Task: estimate the HSE06 hybrid DFT result for AgPSe [Pnma].
Answer: computed E_gap 0.0 eV

Q: What does vdW-DF-C09 give for cubic ordered Ba0.75Sr0.25Po [Pm-3m]?
A: The arithmetic mean of the Voigt and Reuss shear moduli is 18.47 GPa, the Hill Young's modulus E_H is 46.65 GPa, the elastic modulus C11 is 84.21 GPa, the elastic modulus C12 is 7.13 GPa and the elastic modulus C44 is 10.73 GPa.

Q: What does DFT-LDA give for hexagonal Li2Ba2PBi [P-6m2]?
A: The direction-averaged hole mass m_h (harmonic mean) is 0.240 m0.

Task: estimate the r2SCAN meta-GGA result for trigonal YGeTaO6 [P312] (under biaxial strain of -3% in the (0001) plane) (remark: doubtful).
Answer: effective mass of electrons 0.79 m0